spin-polarised G₀W₀@HSE06 run on Ni2ScRuO6 in R3, start: HSE06 finished: E(lowest unoccupied d) − E_CBM (G₀W₀/HSE06) = 0.00 eV
spin-polarised G₀W₀@HSE06 run on AgNiF3 in Cmcm finished: E(lowest unoccupied d) − E_CBM (G₀W₀/HSE06) = 2.27 eV
spin-polarised G₀W₀@HSE06 run on FeO (iron(II) oxide) in I4/mmm finished: E(lowest unoccupied d) − E_CBM (G₀W₀/HSE06) = 1.19 eV
spin-polarised G₀W₀@HSE06 run on LiMnFe2O4 in P1, start: HSE06 finished: E(lowest unoccupied d) − E_CBM (G₀W₀/HSE06) = 0.00 eV